Simulation summary

Ta3Nb3AsP5 (Cm), neutral P vacancy (next to 2 Nb and 4 Ta), 36-atom cell, from the pure elements by HSE06 (remark: doubtful: it includes the strain energy of another functional's geometry) -> E_form 4.9 eV
AgAuS4 (P2/c), V_Ag^0, 24-atom simulation cell, with respect to the elemental phases by GGA-PBEsol -> E_form 0.8 eV
Cr3WMo2C6 (P3m1), neutral C vacancy (site 4 of 6), 48-atom cell, from the pure elements by HSE06 (remark: doubtful: it includes the strain energy of another functional's geometry) -> E_form 2.0 eV
Al3Hf2NiRh2Ti (Amm2), Al_Rh^0, 27-atom simulation cell, with respect to the elemental phases by SevenNet-l3i5 (machine-learned potential) -> E_form 1.2 eV